According to PBE+D3(BJ), CuPt-ordered InGaSb<sub>2</sub> (under uniaxial strain of +1% in the [0001] direction) has an energy relative to the unstrained structure of 0.650 meV per atom and a tension-positive uniaxial stress of 0.748 GPa.